{"formula": "CuAu₂F₁₂", "sg": "C2/c", "xc": "HSE06", "calculated band gap [eV]": 3.18}